Simulation summary

When a regular Si–Si bond with an extra F near the interface of SiO2 on Si0.5Ge0.5(001) strained to the silicon lattice (1.6 Å into the Si0.5Ge0.5 from interface 1) is calculated with HISS (remark: one site in one model; the passivant doesn't stay bonded at the defect; its depth differs with its charge; not checked against measurements), the binding energy of F relative to a free F atom (positive if bound), charge state 0 before and after binding is 3.63 eV.
We ran LAK on r2SCAN geometries on a Zn atom (neighbours O at 1.87, 1.91, 1.95 and 2.31 Å; nearest metal Zn at 2.59 Å; 4.52 Å from the defect) at an O vacancy holding one H (charge 0; as H on metal; the missing O was bonded to 5 Zn; nearest metals Zn at 2.0 Å, Zn at 2.2 Å, Zn at 2.2 Å, Zn at 2.4 Å and Zn at 2.5 Å) in amorphous Ga-Zn-O with Ga:Zn = 1:5 (remark: not checked against measurements; a learned potential made the glass; it may ionize in a larger cell; the isotropic part lacks core polarization; this form is never the stable one in HSE06) and found that its isotropic ⁶⁷Zn hyperfine coupling constant is 19.6 MHz, its smallest-magnitude principal value of the ⁶⁷Zn hyperfine tensor is 18.7 MHz, its intermediate-magnitude principal value of the ⁶⁷Zn hyperfine tensor is 19.3 MHz and its principal ⁶⁷Zn hyperfine coupling constant of largest magnitude is 20.8 MHz.
We ran ωB97M-V//ωB97X-D3(BJ) on the gas-phase dissociation V(O)Et3⁺ (rearranged) → V(O)Et2 + C2H5⁺ (remark: not checked against measurements) and found that its dissociation energy D_0 is 3.70 eV.
When an O atom (bonded to 3 In; to 4 In without the defect; 3.39 Å from the defect) at an O vacancy (charge +2; the missing O was bonded to 3 In and 1 Zn; nearest metals Zn at 1.3 Å, In at 2.3 Å, In at 2.4 Å, In at 2.9 Å and Zn at 3.2 Å) in amorphous In-Zn-O with In:Zn = 5:1 is calculated with r²SCAN (remark: not checked against measurements; a learned potential made the glass; includes a lasting rearrangement of the glass; without the cell's charged background, about 0.2 eV higher per unit of positive charge; with the core hole its sign may differ), the O 1s XPS binding energy shift (initial-state approximation) referenced to the mean of all O sites in the defect-free film is -0.24 eV and the defect-induced initial-state shift in the O 1s binding energy of the same atom is -0.17 eV.
We ran ωB97X-D3(BJ) on the gas-phase protolysis MoCp2Cl2 + N2H4 → Mo(NH2NH)Cp2Cl + HCl and found that its entropy of the singlet transition state for step 2 of 2 relative to the separated reactants at 298 K and 1 bar is -169.4 J/(mol K) and its ΔZPE‡ relative to separated reactants (singlet path, step 2 of 2) is -9.5 kJ/mol.
When the reaction BCl3 → BCl2* + Cl* (dissociative adsorption) on clean α-Al2O3(0001) surface (1.37 nm² cell) is calculated with RPBE//r2SCAN+rVV10 (remark: r2SCAN+rVV10 missed its lab check on barriers; the product has a lower form), the reverse barrier is 0.44 eV.
When an O atom (bonded to 2 In and 1 Ga; 3.72 Å from the defect) at an O vacancy holding two H (charge +2; as one H on metal and a hydroxyl; the missing O was bonded to 2 In, 1 Ga and 1 Zn; nearest metals Zn at 2.0 Å, In at 2.2 Å, In at 2.3 Å, Ga at 2.5 Å and In at 3.4 Å) in amorphous mixed oxide of indium, gallium and zinc in the atomic proportions 1:2:1 is calculated with r²SCAN (remark: such values missed their lab check; a learned potential made the glass), the oxygen-17 quadrupolar coupling C_Q is 5.35 MHz and the electric field gradient asymmetry parameter is 0.43.
When Ruddlesden-Popper Sr5Ti4O13 with Ti-site Sn substitution (x = 2/2 per formula unit) (lowest arrangement found, stress-free, space group Cc, the ideal Ruddlesden-Popper cell's axes a ≤ b) is calculated with LDA (remark: not checked against measurements; functionals disagree on whether it's polar; the cell is polar, so this may be a frozen ferroelectric's response; includes local shifts around the defects), the formal-charge ionic polarization is 1.3 μC cm⁻².